Calculated properties

InGaZnO4 in a low-density amorphous state at 5.24 g/cm³, O atom (bonded to 2 Ga and 1 Zn; 3.77 Å from the defect) at interstitial H (charge -1; as a hydroxyl; nearest metals Ga at 2.4 Å, Zn at 2.5 Å, Ga at 2.6 Å, Zn at 2.6 Å and Zn at 3.0 Å) by DFT-r2SCAN (remark: not checked against measurements; a learned potential made the glass; metals trap two of the electrons, and in HSE06 such forms are almost never as stable as charge +1; includes a lasting rearrangement of the glass; without the cell's charged background, about 0.2 eV higher per unit of positive charge; with the core hole its sign may differ) -> O 1s binding energy shift in the initial-state approximation, relative to the O mean in the pristine film -0.02 eV, initial-state oxygen 1s core-electron binding energy minus that of the same atom without the defect 0.24 eV